LAK on r²SCAN geometries predicts that AlP (F-43m) with S on 1.56% of the P sites (3.8×10²⁰ cm⁻³) (periodic array of neutral dopants, at the undoped r2SCAN lattice, no spin-orbit coupling) (remark: not checked against measurements) has a change in VBM energy due to doping, with the host atom cores as reference of -0.022 eV, a VBM spectral weight of 97 %, a S contribution to the valence band maximum of 0.2 %, a shift of the conduction band minimum on doping, referenced to the host atomic cores of -0.028 eV, a band-unfolding weight of the CBM state of 99 % and a S character at the bottom of the conduction band of 1.5 %. RPBE//rev-vdW-DF2 gives the decomposition of surface-bound CH₂CH to surface-bound C₂H₂ and H on Si-terminated ZrSi₂(021) (c < a < b) (remark: not checked against measurements) a reaction energy with each species adsorbed separately of 0.15 eV. DD-PBE0 on HSE06 geometries gives silicon on the indium site complexed with a vacant indium site in InP (charge -1, spin 1/2, about C1 symmetry, nucleus: Si with 4 P at 2.24 to 2.33 Å, part of the defect, 4.98 Å from the atom with the most spin) a spin density integrated over the atom's Voronoi cell of 0.000 electrons. HSE06 on r²SCAN geometries predicts that an O vacancy holding one H (charge 0; as H on metal; the missing O was bonded to 3 Ga; nearest metals Ga at 1.8 Å, Ga at 2.1 Å, Ga at 2.3 Å, Zn at 2.8 Å and Ga at 3.1 Å) in amorphous In-Ga-Zn-O (In:Ga:Zn = 1:4:1) (remark: not checked against measurements; a learned potential made the glass; this form is never the stable one in HSE06) has a standard deviation σ of the entire In, Ga and H hyperfine pattern in ESR of 176.9 mT, a second-moment width √M2 of the full In, Ga and H ESR hyperfine envelope omitting the nucleus with the largest share of M2 of 15.9 mT and a spin delocalization (participation ratio, fraction of the ~170-atom cell) of 0.017.